Simulation summary

formula	symmetry	system	theory	remark	result
Cr2TiNbN4	P1	Cl substituting for N (site 5 of 8), 1 in 16	PBEsol	doubtful	DOS within ~0.4 eV of E_F 0.481 states/eV per atom; M_tot per cell 0.149 μ_B
Ag5SbS4	Cmc21	Ti substituting for Sb, 1 in 4	TASK	-	M_tot per cell 1 μ_B; largest atomic spin magnetic moment 0.836 μ_B
Sc4IrCoNi2(11-20)	No. 166	4.4 Å thick layer	PBEsol	-	DOS within ~0.2 eV of E_F 0.765 states/eV per atom
Ta5Mo4Co	-	(110) slab, thickness: approx. 9 Å	HSE06	-	WF 4.8 eV